crystal  space group  system  functional  result
Ba3P4  Fdd2, no. 43  fixed Sr3P4 cell  r²SCAN  mean distance to the nearest neighbour 2.577 Å; mean distance from the Ba site to its 8 nearest neighbours 3.171 Å
AlB2-type zirconium diboride  P6/mmm, no. 191  +3.6% [11-20] uniaxial strain, lateral dimensions fixed  GGA-PBE  mean distance to the nearest neighbour 2.065 Å; shortest distance from Zr to its first shell of neighbours 2.551 Å; longest distance from Zr to its first shell of neighbours 2.583 Å
LaSnAlTiO6  F-43m, no. 216  +2% [111] uniaxial strain, lateral dimensions fixed  GGA-PBE  mean distance to the nearest neighbour 2.005 Å; shortest distance from Al to its first shell of neighbours 1.888 Å; longest distance from Al to its first shell of neighbours 1.973 Å
Li7NbO6  R3, no. 146  +2% biaxial (0001) strain at constant perpendicular cell length  GGA-PBEsol  mean distance to the nearest neighbour 1.950 Å; shortest distance from Nb to its first shell of neighbours 1.986 Å; longest distance from Nb to its first shell of neighbours 2.046 Å
Rb3TaO8  I-42m, no. 121  fixed Cs3TaO8 cell  GGA-PBEsol  mean distance to the nearest neighbour 1.904 Å; mean distance from the Rb site to its first shell of neighbours 3.182 Å
IrRuCl6  -  ultrathin sheet, uniaxial ε = -1% along the shortest lattice translation  GGA-PBEsol  mean distance to the nearest neighbour 2.333 Å; height between the outermost atoms 2.617 Å; shortest distance from Ir to its first shell of neighbours 2.331 Å; longest distance from Ir to its first shell of neighbours 2.333 Å; transverse strain in the plane 0.424 %
Cd2OFCl  Cmme  on the lattice of Pb2OFCl  GGA-PBE  mean distance to the nearest neighbour 2.275 Å; mean distance from the Cd site to its 4 nearest neighbours 2.283 Å
magnetite (ferroferric oxide)  -  +1.6% biaxial (001) strain at constant perpendicular cell length  GGA-PBEsol  mean distance to the nearest neighbour 1.924 Å; shortest distance from O to its first shell of neighbours 1.878 Å; longest distance from O to its first shell of neighbours 2.060 Å